compound & space group & case & functional & directionally averaged hole effective mass (harmonic mean) [m0] & strain-induced change in total energy [meV per atom] & average in-plane stress (tensile positive) [GPa] \\
\hline
GeSi₂N₄ & #11 & +0.8% biaxial strain in the (001) plane & GFN1-xTB (tight binding) & 2.039 & 1.363 & 2.369 \\